First-principles data

bond cleavage in CH2N* yielding HCN* and H* on the Mo/N-terminated (001) facet of β-phase Mo2N / harmonic transition-state theory on RPBE//rev-vdW-DF2 / log10(k1/s⁻¹), forward step, T = 200 °C 8.9 / log10(k1/s⁻¹), forward step, T = 300 °C 9.6 / log10(k1/s⁻¹), forward step, T = 400 °C 10.1 / log10 kb (s⁻¹ per site, unit coverages) at 300 °C 9.0
reaction TiBr4* + SiCl3* → TiBr3* + SiBrCl3* on Si-terminated C49-TiSi2(021) (axes a < c < b) / harmonic transition-state theory on rev-vdW-DF2 (remark: this method missed its lab check on barriers; the path may rise further; only an estimate, as no saddle converged; further bonds break past the saddle) / common logarithm of the rate constant of the forward reaction in s⁻¹ per site, at 200 °C and unit coverages 12.5 / common logarithm of the rate constant of the forward reaction in s⁻¹ per site, at 300 °C and unit coverages 12.4 / common logarithm of the rate constant of the forward reaction in s⁻¹ per site, at 400 °C and unit coverages 12.4
step HI* + Br* → HBr* + I* on Mo(110) with a preadsorbed Br coverage of 6.2 nm⁻², A = 1.12 nm² / harmonic transition-state theory on RPBE//rev-vdW-DF2 (remark: the layer rearranges into a higher form than its reference, and a lower one may exist; the path may rise further; only an estimate, as no saddle converged) / common logarithm of the rate constant of the forward reaction in s⁻¹ per site, at 200 °C and unit coverages 1.8 / common logarithm of the rate constant of the forward reaction in s⁻¹ per site, at 300 °C and unit coverages 3.6 / common logarithm of the rate constant of the forward reaction in s⁻¹ per site, at 400 °C and unit coverages 4.9 / log10 kb (s⁻¹ per site, unit coverages) at 300 °C 3.2
the reaction HCHO* → HCO* + H* on Ir(111) precovered with 13.6 F per nm², 1.03 nm² cell / harmonic transition-state theory on r2SCAN+rVV10//rev-vdW-DF2 (remark: the same calculation in rev-vdW-DF2 missed its lab check on clean surfaces' barriers) / log10(k1/s⁻¹), forward step, T = 200 °C 7.0 / log10(k1/s⁻¹), forward step, T = 300 °C 7.9 / log10(k1/s⁻¹), forward step, T = 400 °C 8.5 / log10 kb (s⁻¹ per site, unit coverages) at 300 °C 4.4
reaction Al(CH3CH(CH2)CH3)2(EtCp)* → Al(CH3CH(CH2)CH3)2* + (EtCp)* on Al-terminated RuAl(100) / harmonic transition-state theory on RPBE//rev-vdW-DF2 (remark: no saddle, and the path may rise further) / log10(k1/s⁻¹), forward step, T = 200 °C 11.4 / log10(k1/s⁻¹), forward step, T = 300 °C 11.5 / log10(k1/s⁻¹), forward step, T = 400 °C 11.6 / log10 kb (s⁻¹ per site, unit coverages) at 300 °C 8.7 / log10 of the reaction probability per gas-surface collision at 300 °C -9.1
surface reaction SiCl2_ads → SiCl_ads + Cl_ads on single-crystal Rh(211) / harmonic transition-state theory on rev-vdW-DF2 (remark: this method missed its lab check on barriers) / log10(k1/s⁻¹), forward step, T = 200 °C 12.2 / log10(k1/s⁻¹), forward step, T = 300 °C 12.2 / log10(k1/s⁻¹), forward step, T = 400 °C 12.3 / log10 kb (s⁻¹ per site, unit coverages) at 300 °C 1.8 / log10 of the reaction probability per gas-surface collision at 300 °C 0.0
reaction Mo(Cp)* → Mo(cyclo[CCHCHCHCH])* + H* on Si-terminated hexagonal MoSi2(10-11) / harmonic transition-state theory on RPBE//rev-vdW-DF2 / log10(k1/s⁻¹), forward step, T = 200 °C -5.3 / log10(k1/s⁻¹), forward step, T = 300 °C -2.3 / log10(k1/s⁻¹), forward step, T = 400 °C -0.1 / log10 kb (s⁻¹ per site, unit coverages) at 300 °C -0.6
surface reaction CH3C(O)CHC(CH2)O_ads → CH2C(O)CHC(CH2)O_ads + H_ads on single-crystal Co(0001) / harmonic transition-state theory on r2SCAN+rVV10//rev-vdW-DF2 (remark: the same calculation in rev-vdW-DF2 missed its lab check on barriers) / log10(k1/s⁻¹), forward step, T = 200 °C 4.1 / log10(k1/s⁻¹), forward step, T = 300 °C 5.7 / log10(k1/s⁻¹), forward step, T = 400 °C 6.8 / log10 kb (s⁻¹ per site, unit coverages) at 300 °C 2.7
CH3N* dissociation to CH2N* + H* on Si-terminated IrSi(011) (cell axes ordered b < a < c) / harmonic transition-state theory on rev-vdW-DF2 (remark: this method missed its lab check on barriers) / log10(k1/s⁻¹), forward step, T = 200 °C 9.3 / log10(k1/s⁻¹), forward step, T = 300 °C 9.9 / log10(k1/s⁻¹), forward step, T = 400 °C 10.3 / log10 kb (s⁻¹ per site, unit coverages) at 300 °C 7.2
reaction Cu(Me-amd)* → Cu* + Me-amd* on Cu(111), Me-amd: N,N'-dimethylacetamidinate / harmonic transition-state theory on rev-vdW-DF2 (remark: this method missed its lab check on barriers; the saddle has no imaginary mode on a rigid slab) / log10(k1/s⁻¹), forward step, T = 200 °C 11.3 / log10(k1/s⁻¹), forward step, T = 300 °C 11.5 / log10(k1/s⁻¹), forward step, T = 400 °C 11.7 / log10 kb (s⁻¹ per site, unit coverages) at 300 °C 11.3 / log10 of the reaction probability per gas-surface collision at 300 °C 0.0
reaction Al(MeCp)Cl* → Al(MeCp)* + Cl* on Al/Sc-terminated Al3Sc(111) / harmonic transition-state theory on RPBE//rev-vdW-DF2 / log10(k1/s⁻¹), forward step, T = 200 °C 13.0 / log10(k1/s⁻¹), forward step, T = 300 °C 13.1 / log10(k1/s⁻¹), forward step, T = 400 °C 13.1 / log10 kb (s⁻¹ per site, unit coverages) at 300 °C 9.3
elementary step CCN* → CN* + C* on NiAl(110) with mixed Al/Ni termination / harmonic transition-state theory on r2SCAN+rVV10//rev-vdW-DF2 (remark: the same calculation in rev-vdW-DF2 missed its lab check on barriers) / log10(k1/s⁻¹), forward step, T = 200 °C -0.2 / log10(k1/s⁻¹), forward step, T = 300 °C 2.1 / log10(k1/s⁻¹), forward step, T = 400 °C 3.8 / log10 kb (s⁻¹ per site, unit coverages) at 300 °C -1.5
surface reaction CH2CCH_ads → CHCCH_ads + H_ads on single-crystal Ru(10-11) / harmonic transition-state theory on rev-vdW-DF2 (remark: this method missed its lab check on barriers) / log10(k1/s⁻¹), forward step, T = 200 °C 10.4 / log10(k1/s⁻¹), forward step, T = 300 °C 10.9 / log10(k1/s⁻¹), forward step, T = 400 °C 11.3 / log10 kb (s⁻¹ per site, unit coverages) at 300 °C 6.0
SiCl2I* dissociation to SiCl2* + I* on Si-terminated PtSi(011) (cell axes ordered b < a < c) / harmonic transition-state theory on RPBE//rev-vdW-DF2 / log10(k1/s⁻¹), forward step, T = 200 °C 7.6 / log10(k1/s⁻¹), forward step, T = 300 °C 8.5 / log10(k1/s⁻¹), forward step, T = 400 °C 9.1 / log10 kb (s⁻¹ per site, unit coverages) at 300 °C 6.2
the reaction AlH(CH3)Br* → AlHBr* + CH3* on Al-terminated Al3Ta(110) / harmonic transition-state theory on r2SCAN+rVV10//rev-vdW-DF2 (remark: the same calculation in rev-vdW-DF2 missed its lab check on barriers) / log10(k1/s⁻¹), forward step, T = 200 °C 5.3 / log10(k1/s⁻¹), forward step, T = 300 °C 6.8 / log10(k1/s⁻¹), forward step, T = 400 °C 7.9 / log10 kb (s⁻¹ per site, unit coverages) at 300 °C 13.1 / log10 of the reaction probability per gas-surface collision at 300 °C 0.0
reaction ZrBr3* → ZrBr2* + Br* on Si-terminated ZrSi2(021) (axes c < a < b) / harmonic transition-state theory on optB88-vdW//rev-vdW-DF2 (remark: the same calculation in rev-vdW-DF2 missed its lab check on barriers) / log10(k1/s⁻¹), forward step, T = 200 °C 5.4 / log10(k1/s⁻¹), forward step, T = 300 °C 6.7 / log10(k1/s⁻¹), forward step, T = 400 °C 7.6 / log10 kb (s⁻¹ per site, unit coverages) at 300 °C 6.3